Within PBE, the (111) surface of β-ZrSi in Cmcm is found to have a surface formation energy of 1.54 J/m^2.

A (110)-oriented surface of B2 iron monosilicide (without spin polarization) was studied in PBE, where its surface formation energy equals 1.65 J/m^2.

Within r2SCAN, the (111) surface of MgSO4 in Pnma is found to have a surface formation energy of 0.70 J/m^2.

The (331) surface of La3In in Fm-3m was studied in PBE (remark: perhaps lowered by a distortion), where its surface formation energy equals 0.65 J/m^2.

A (100)-oriented surface of Cs<sub>2</sub>SnO<sub>2</sub> in No. 11 was studied in vdW-DF-cx, where its surface formation energy equals 0.21 J/m^2.

Within r2SCAN, the (111) surface of LuYIr2 in Fm-3m is found to have a surface formation energy of 1.85 J/m^2.

A (100)-oriented surface of dithorium trisulfide in No. 62 was studied in PBE, where its surface formation energy equals 0.86 J/m^2.

Within r2SCAN+rVV10, a (110)-oriented surface of Hf<sub>2</sub>TiRe in No. 225 is found to have a surface formation energy of 2.36 J/m^2.